Simulation summary

vdW-DF-C09 run on monoclinic ordered YScAl0.5Ga0.5N3 (C2) (remark: doubtful: it includes the strain energy of another functional's geometry) finished: YScAlN3–YScGaN3 mixing energy (Imm2 endmembers as reference) = -3.000 meV per atom